crystal  case  theory  remark  result
adsorbed Mn cluster of size n = 6 on Ag(111)  most stable configuration found, no reaction with the surface  RPBE  the same calculation in r2SCAN+rVV10 missed its lab check  binding energy per atom against isolated adatoms (positive if bound) 0.59 eV; energy to detach one atom as an isolated adatom 0.82 eV; binding energy per atom against free atoms (positive if bound) 2.00 eV; energy to split into adsorbed clusters of 4 and 2 atoms 1.30 eV; energy to split into adsorbed clusters of 3 and 3 atoms 1.21 eV
Cu4 cluster adsorbed on clean IrO2(110)  most stable configuration found, no reaction with the surface  PBEsol  the same calculation in r2SCAN+rVV10 missed its lab check; may include a change of the surface itself; the thin slab distorts  binding energy per atom against isolated adatoms (positive if bound) 0.54 eV; energy to detach one atom as an isolated adatom 1.01 eV
Mn_2 cluster adsorbed on bare tetragonal W2N(001) adopting the β-Mo2N structure  lowest energy found, reactions with the surface allowed  PBEsol  the same calculation in r2SCAN+rVV10 missed its lab check; it reacts with the surface, and a lower structure may well be missing; its magnetic state differs between methods; the surface is metastable, as it has a lower form  binding energy per atom against isolated adatoms (positive if bound) -0.04 eV; binding energy per atom against free atoms (positive if bound) 4.46 eV
Co2 cluster adsorbed on clean GaN(10-10)  most stable configuration found, no reaction with the surface  rev-vdW-DF2  the same calculation in r2SCAN+rVV10 missed its lab check; the intact adatom is only metastable  binding energy per atom against isolated adatoms (positive if bound) 0.73 eV; energy to detach one atom as an isolated adatom 1.47 eV
adsorbed Sb cluster of size n = 2 on Rh(111)  most stable configuration found, no reaction with the surface  PBEsol  the same calculation in r2SCAN+rVV10 missed its lab check  binding energy per atom against isolated adatoms (positive if bound) 0.01 eV; energy to detach one atom as an isolated adatom 0.02 eV; binding energy per atom against free atoms (positive if bound) 5.01 eV
adsorbed Sb cluster of size n = 2 on Ir(111)  most stable configuration found, no reaction with the surface  PBEsol  the same calculation in r2SCAN+rVV10 missed its lab check  binding energy per atom against isolated adatoms (positive if bound) -0.03 eV; energy to detach one atom as an isolated adatom -0.07 eV; binding energy per atom against free atoms (positive if bound) 4.93 eV
3-atom antimony cluster supported on monolayer SnS2 in the 1T phase  most stable configuration found, no reaction with the surface  r2SCAN+rVV10  this method missed its lab check  binding energy per atom against isolated adatoms (positive if bound) 1.28 eV; energy to detach one atom as an isolated adatom 2.38 eV; binding energy per atom against free atoms (positive if bound) 2.08 eV
Re_5 on β-Si3N4(10-10) (4.5 NH2 nm⁻² and 4.5 NH nm⁻²)  most stable configuration found, no reaction with the surface  PBEsol  the same calculation in r2SCAN+rVV10 missed its lab check; may include a change of the surface itself; rests on an intact structure that is metastable against reacting with the surface  binding energy per atom against isolated adatoms (positive if bound) 4.58 eV; energy to detach one atom as an isolated adatom 5.77 eV; energy per atom relative to the bulk metal 3.53 eV; binding energy per atom against free atoms (positive if bound) 5.26 eV; energy to split into adsorbed clusters of 3 and 2 atoms 6.34 eV
3-atom antimony cluster on the bare (110) surface of rutile TiO2  most stable configuration found, no reaction with the surface  rev-vdW-DF2  the same calculation in r2SCAN+rVV10 missed its lab check; depends on the slab's thickness  binding energy per atom against isolated adatoms (positive if bound) 0.96 eV; energy to detach one atom as an isolated adatom 1.77 eV; binding energy per atom against free atoms (positive if bound) 2.53 eV
adsorbed Mn cluster of size n = 3 on Cu(100)  most stable configuration found, no reaction with the surface  RPBE  the same calculation in r2SCAN+rVV10 missed its lab check  binding energy per atom against isolated adatoms (positive if bound) 0.26 eV; energy to detach one atom as an isolated adatom 0.41 eV; binding energy per atom against free atoms (positive if bound) 2.41 eV
Bi_5 cluster on uncovered β-Mo2N(001)  most stable configuration found, no reaction with the surface  r2SCAN+rVV10  this method missed its lab check; a much lower form may have been missed; the slab's magnetism may be an artefact  binding energy per atom against isolated adatoms (positive if bound) -0.41 eV; energy to detach one atom as an isolated adatom -0.32 eV; binding energy per atom against free atoms (positive if bound) 3.77 eV; energy to split into adsorbed clusters of 3 and 2 atoms 0.75 eV
a 4-atom Ta cluster on Pt(111)  lowest form found, unreacted with the surface  PBEsol  the same calculation in r2SCAN+rVV10 missed its lab check; rests on an intact structure that is metastable against reacting with the surface  binding energy per atom against isolated adatoms (positive if bound) -0.38 eV; energy to detach one atom as an isolated adatom -0.16 eV; energy per atom relative to the bulk metal 0.59 eV; binding energy per atom against free atoms (positive if bound) 8.34 eV; energy to split into adsorbed clusters of 2 and 2 atoms 0.19 eV
Zn5 cluster adsorbed on clean RuO2(110)  most stable configuration found, no reaction with the surface  PBEsol  the same calculation in r2SCAN+rVV10 missed its lab check; the slab's magnetism may be an artefact  binding energy per atom against isolated adatoms (positive if bound) 0.45 eV; energy to detach one atom as an isolated adatom 0.37 eV; energy per atom relative to the bulk metal -0.07 eV; binding energy per atom against free atoms (positive if bound) 1.65 eV; energy to split into adsorbed clusters of 3 and 2 atoms -0.28 eV
a 3-atom Fe cluster on 4H-SiC(0001), with one H on each top Si atom  lowest form found, including any reaction with the surface  rev-vdW-DF2  the same calculation in r2SCAN+rVV10 missed its lab check; it reacts with the surface, and a lower structure may well be missing  binding energy per atom against isolated adatoms (positive if bound) 0.63 eV; energy per atom relative to the bulk metal 2.33 eV; binding energy per atom against free atoms (positive if bound) 2.70 eV
a 2-atom Bi cluster on monolayer MoSe2  lowest form found, unreacted with the surface  rev-vdW-DF2  the same calculation in r2SCAN+rVV10 missed its lab check  binding energy per atom against isolated adatoms (positive if bound) 1.28 eV; energy to detach one atom as an isolated adatom 2.57 eV; binding energy per atom against free atoms (positive if bound) 1.69 eV
5-atom Ir cluster on the hydroxylated α-Al2O3(0001) surface (bridging OH density 15.3 nm⁻²)  most stable configuration found, no reaction with the surface  PBEsol  the same calculation in r2SCAN+rVV10 missed its lab check; the intact adatom is only metastable  binding energy per atom against isolated adatoms (positive if bound) 3.15 eV; energy to detach one atom as an isolated adatom 3.75 eV
a 6-atom Nb cluster on bare GaAs(110)  lowest form found, unreacted with the surface  HSE06+D3(BJ)//r2SCAN+rVV10  the same calculation in r2SCAN+rVV10 missed its lab check; an atom lies within the surface; a larger cell may hold a lower, longer shape; rests on an intact structure that is metastable against reacting with the surface  binding energy per atom against isolated adatoms (positive if bound) 1.08 eV; binding energy per atom against free atoms (positive if bound) 5.51 eV; energy to split into adsorbed clusters of 4 and 2 atoms 2.30 eV
Zn cluster with 3 atoms on θ-TaN(0001), the next N sites being fully occupied by NH  most stable configuration found, no reaction with the surface  PBEsol  the same calculation in r2SCAN+rVV10 missed its lab check; an idealized termination  binding energy per atom against isolated adatoms (positive if bound) 0.22 eV; energy to detach one atom as an isolated adatom 0.49 eV; energy per atom relative to the bulk metal 1.24 eV; binding energy per atom against free atoms (positive if bound) 0.34 eV
Mn_n cluster (n = 3) on silylated α-cristobalite SiO2(101) (OSiMe3 coverage 2.4 nm⁻², OH coverage 2.4 nm⁻²)  most stable configuration found, no reaction with the surface  PBEsol  the same calculation in r2SCAN+rVV10 missed its lab check; an atom lies within the surface; may include a change of the surface itself; includes the cost of raising sunken adatoms to the surface; rests on an intact structure that is metastable against reacting with the surface; its magnetic state differs between methods  binding energy per atom against isolated adatoms (positive if bound) 0.90 eV; energy to detach one atom as an isolated adatom 1.87 eV
2-atom Mn cluster on TiN(111) capped by 1 ML O occupying the N sites of the following layer  most stable configuration found, no reaction with the surface  PBEsol  the same calculation in r2SCAN+rVV10 missed its lab check; an idealized termination  binding energy per atom against isolated adatoms (positive if bound) -0.26 eV; energy to detach one atom as an isolated adatom -0.52 eV; binding energy per atom against free atoms (positive if bound) 2.76 eV
adsorbed Re cluster of size n = 4 on Co(0001)  most stable configuration found, no reaction with the surface  r2SCAN+rVV10  this method missed its lab check; the program warned about an electronic state  binding energy per atom against isolated adatoms (positive if bound) 1.63 eV; energy to detach one atom as an isolated adatom 2.63 eV; energy per atom relative to the bulk metal 2.02 eV; binding energy per atom against free atoms (positive if bound) 5.94 eV; energy to split into adsorbed clusters of 2 and 2 atoms 3.30 eV
cluster of 4 Sn atoms on a MoTe2 monolayer  most stable configuration found, no reaction with the surface  r2SCAN+rVV10  this method missed its lab check  binding energy per atom against isolated adatoms (positive if bound) 1.33 eV; energy to detach one atom as an isolated adatom 1.86 eV; binding energy per atom against free atoms (positive if bound) 2.53 eV; energy to split into adsorbed clusters of 2 and 2 atoms 2.18 eV
Au_3 supported on the 0.5 ML (2×1) phase of O chemisorbed in the threefold hollows of Mo(110)  most stable configuration found, no reaction with the surface  PBEsol  the same calculation in r2SCAN+rVV10 missed its lab check  binding energy per atom against isolated adatoms (positive if bound) 0.20 eV; energy to detach one atom as an isolated adatom 0.37 eV; energy per atom relative to the bulk metal 0.29 eV; binding energy per atom against free atoms (positive if bound) 3.45 eV
Zn ad-cluster of 5 atoms on a freestanding MoS2 sheet one layer thick, lacking one in 16 of its top S atoms  most stable configuration found, no reaction with the surface  PBEsol  the same calculation in r2SCAN+rVV10 missed its lab check; each separated part has a vacancy of its own  binding energy per atom against isolated adatoms (positive if bound) -0.07 eV; energy to detach one atom as an isolated adatom 0.18 eV; energy to split into adsorbed clusters of 3 and 2 atoms -0.15 eV